Compound; Case; Functional; Remark; Apparent activation energy relative to the separated reactants [eV]
clean (0001) facet of Ru; "reaction [C3H7O]* + HfCl4 → Cl* + [C3H7O]HfCl3 at a full inhibitor layer of isopropanol (bound by iPrOH → C3H7O* + ½ H2; 3.8 per nm²), 1.57 nm² periodic slab model"; optB88-vdW//r²SCAN+rVV10; "not checked against measurements; from a constrained structure, not a true saddle; the top may be a constrained point on the way into the layer"; 0.09